Calculated properties

Hf3ZrS4Se4 (space group Pm, #6), isolated sheet, 2 layers
functional: PBE+D3(BJ)
harmonic mean of the directional hole effective masses: 0.203 m_e

MgCdZn2O4 (space group Cm, #8)
functional: PBEsol
harmonic mean of the directional hole effective masses: 0.498 m_e
VRH shear modulus G: 32.17 GPa
E_VRH: 88.90 GPa

Al8P4Sb3As (space group R3m, #160)
functional: PBE
harmonic mean of the directional hole effective masses: 0.238 m_e

ordered W0.5Mo0.5Se2 (space group Pmma, #51), isolated sheet, 2 layers
functional: LDA
harmonic mean of the directional hole effective masses: 1.182 m_e

InSbSe3 (space group R3m)
functional: rVV10
harmonic mean of the directional hole effective masses: 0.364 m_e

ZnTe (space group F-43m, #216)
functional: WC
harmonic mean of the directional hole effective masses: 0.161 m_e
experiment: hole mass 0.65 m_e (298 K)

HfZrTiSiO8 (space group I-4m2)
functional: PBE
harmonic mean of the directional hole effective masses: 4.553 m_e
VRH shear modulus G: 73.67 GPa
E_VRH: 196.8 GPa
elastic stiffness constant C11: 347.0 GPa
elastic stiffness constant C12: 84.76 GPa
elastic stiffness constant C13: 136.4 GPa

ordered Sn0.25Ge0.125Si0.625 (space group Pm, #6)
functional: LDA
remark: doubtful: the gap is so narrow that the bands may be inverted
harmonic mean of the directional hole effective masses: 0.139 m_e

Sc6AlInN8 (space group Cm)
functional: PBEsol
harmonic mean of the directional hole effective masses: 0.423 m_e
mixing energy relative to Sc3InN4 and Sc3AlN4 in the C2/m structure: -0.574 meV atom⁻¹

SbPbAsO6 (space group P312, #149)
functional: r²SCAN
harmonic mean of the directional hole effective masses: 0.643 m_e

Mg5HgSSe5 (space group Cm, #8)
functional: PBE
remark: doubtful
harmonic mean of the directional hole effective masses: 0.866 m_e

Mo4Se3STe4, isolated sheet
functional: PBEsol
remark: doubtful
harmonic mean of the directional hole effective masses: 0.936 m_e